Computed values

RPBE//r2SCAN+rVV10 predicts that the reaction Ga(acac)2* + F* + Hacac(g) → Ga(acac)3* + HF(g) at a top Ga atom (originally bonded to 6 F) on GaF3(01-12) surface at a six-coordinate site (A = 2.01 nm² per surface cell) (remark: not checked against measurements; a state may be metastable) has a reaction energy of the ligand's uptake of 1.61 eV.

r2SCAN+rVV10 predicts that the reaction Hf(dmae)2* + F* + Hdmae(g) → Hf(dmae)3* + HF(g) (dmae = 2-dimethylaminoethoxide) at a top Hf atom (originally bonded to 6 F) on HfF4(100) (1.52 nm² cell) (remark: not checked against measurements; a state may be metastable) has a reaction energy of the ligand's uptake of 0.07 eV.